Ag3Cu2In in P-6m2, neutral In vacancy, 24-atom cell
functional: DFT-PBE
DOS within ~0.4 eV of E_F: 0.302 states/eV per atom

Na4MgAu in I422, Cd on the Mg site (Cd_Mg), 1 in every 4 substituted
functional: BLYP
DOS within ~0.4 eV of E_F: 0.368 states/eV per atom

TiNbSi4 in Amm2, Ge substituting for Si (site 4 of 4), 12.5% Ge
functional: DFT-PBEsol
DOS within ~0.4 eV of E_F: 0.412 states/eV per atom

SnSTe in Pm
functional: PBE+D3(BJ)
DOS within ~0.4 eV of E_F: 0.384 states/eV per atom

WSiC2 in P3m1, V substituting for W (site 2 of 2), 1 in 8
functional: DFT-PBEsol
remark: doubtful: the cells may differ in a second way, such as a distortion that only some of them made, so their differences needn't come from the stated change
DOS within ~0.4 eV of E_F: 0.361 states/eV per atom

LiPd2Cu in Fm-3m
functional: DFT-PBE
DOS within ~0.4 eV of E_F: 0.482 states/eV per atom

ordered Hf0.5Zr0.5N in P-6m2, neutral N vacancy (V_N), 36-atom host supercell
functional: DFT (LDA)
DOS within ~0.4 eV of E_F: 0.283 states/eV per atom

B2 RuGa in Pm-3m, neutral Ru vacancy, 32-atom cell
functional: DFT-PBEsol
DOS within ~0.4 eV of E_F: 0.761 states/eV per atom

Cu in Fm-3m, Ag substituting for Cu, 3.7% Ag
functional: DFT-PBE
remark: doubtful: the k-mesh, or the interpolation on it, may be too coarse
DOS within ~0.4 eV of E_F: 0.296 states/eV per atom

Nb2CN in Pm, Ta on the Nb site (Ta_Nb) (site 5 of 8), 1 in every 16 substituted
functional: DFT-PBEsol
remark: doubtful: the cells may differ in a second way, such as a distortion that only some of them made, so their differences needn't come from the stated change
DOS within ~0.4 eV of E_F: 0.382 states/eV per atom

Ba2CaReS6 in I4/m
functional: DFT-r2SCAN
remark: doubtful: the average over energy may be far from the value at the Fermi level itself, and can even change the other way
DOS within ~0.4 eV of E_F: 0.445 states/eV per atom

Au3In in Pmmn
functional: DFT-PBEsol
DOS within ~0.4 eV of E_F: 0.290 states/eV per atom